Computed values

* HfZrN2 [P-3m1, no. 164], neutral Va_{N} (next to 3 Hf and 3 Zr), supercell size: 32 atoms, reference: pure elements: SevenNet-l3i5 (machine-learned potential) formation energy 3.3 eV
* NbMoSe4 [Pmmn, no. 59], isolated sheet, 1-layer slab: r²SCAN work function 5.6 eV
* ZrTaSi2 [R-3m, no. 166], neutral H_{i}, 28-site supercell: optB88-vdW density of states within about 0.4 eV of the Fermi level 0.490 states/eV per atom
* Ga4P2AsSb [R3m, no. 160]: PBEsol lattice constant a 4.007 Å, lattice constant c 39.28 Å
* HfZrGe2O8 [I-4, no. 82], neutral Va_{O} (site 1 of 2), supercell size: 24 atoms, reference: pure elements: LDA (remark: doubtful: it includes the strain energy of another functional's geometry) formation energy 4.5 eV
* InAlO3 [R32, no. 155]: PBEsol+D3(BJ) formation energy -2.3 eV per atom
* AlIn3PAs3 [Pm]: PBEsol formation energy -0.2 eV per atom
* KAlTe2 [I4/mcm, no. 140], (101) surface, 5.3 Å thin film: HSE06@PBE electron affinity 2.0 eV